Calculated properties

InAcTeO6 [P-31c, #163] by r2SCAN shifted to the HSE06 gap => direct absorption edge (α = 1 μm⁻¹) 5.34 eV, computed absorption edge offset above E_g 0.86 eV, direct absorption edge (α = 10 μm⁻¹) 5.70 eV, α_direct at λ = 589 nm 0.00 per μm, ideal solar conversion efficiency of a 0.5 micron thick PV cell without phonon-assisted absorption 0.0 %
C8H24O4P2S [P42/nmc, #137] by r2SCAN+rVV10 shifted to the HSE06 gap => direct absorption edge (α = 1 μm⁻¹) 5.84 eV, computed absorption edge offset above E_g 0.04 eV, direct absorption edge (α = 10 μm⁻¹) 7.98 eV, α_direct at λ = 589 nm 0.00 per μm, ideal solar conversion efficiency of a 0.5 micron thick PV cell without phonon-assisted absorption 0.0 %
PbLi2I4 [C2/m, #12] by r2SCAN+rVV10 shifted to the HSE06 gap => direct absorption edge (α = 1 μm⁻¹) 3.31 eV, computed absorption edge offset above E_g 0.19 eV, direct absorption edge (α = 10 μm⁻¹) 3.75 eV, α_direct at λ = 589 nm 0.00 per μm, ideal solar conversion efficiency of a 0.5 micron thick PV cell without phonon-assisted absorption 2.3 %
6H-ZnS by r2SCAN shifted to the HSE06 gap => direct absorption edge (α = 1 μm⁻¹) 3.43 eV, computed absorption edge offset above E_g 0.03 eV, direct absorption edge (α = 10 μm⁻¹) 4.63 eV, α_direct at λ = 589 nm 0.00 per μm, ideal solar conversion efficiency of a 0.5 micron thick PV cell without phonon-assisted absorption 1.5 %